Calculated properties

Compound  Space group  observed  Functional  E_coh (DMC) [eV per atom]
Ba(BrO3)2  C2/c  -  diffusion Monte Carlo on cohesion (with LDA's fixed nodes)  3.01
KCs2SbBr6  #225  -  diffusion Monte Carlo on cohesion (with LDA's fixed nodes)  2.83
(NH4)4(CO3)(HCO3)2·H2O  #42  -  diffusion Monte Carlo on cohesion (with LDA's fixed nodes)  4.08
ZrS3  #11  -  diffusion Monte Carlo on cohesion (with LDA's fixed nodes)  5.09
Al2SiTe  I-42d  -  diffusion Monte Carlo on cohesion (with LDA's fixed nodes)  3.76
RbCO2F  #11  -  diffusion Monte Carlo on cohesion (with LDA's fixed nodes)  4.91
beta-white P  -  P (phase not stated): cohesive energy = 3.43 eV per atom (0 K)  diffusion Monte Carlo on cohesion (with LDA's fixed nodes)  3.20
senarmontite (Sb2O3)  -  Sb2O3 (phase not stated): cohesive energy = 4.0547 eV per atom (0 K)  diffusion Monte Carlo on cohesion (with LDA's fixed nodes)  4.13
Ba3Si4P6  #11  -  diffusion Monte Carlo on cohesion (with LDA's fixed nodes)  4.19
SrCaSi  Pnma  -  diffusion Monte Carlo on cohesion (with LDA's fixed nodes)  3.22
AlSiCN  #156  -  diffusion Monte Carlo on cohesion (with LDA's fixed nodes)  6.12
double perovskite CaBa2TeO6  -  -  diffusion Monte Carlo on cohesion (with LDA's fixed nodes)  4.99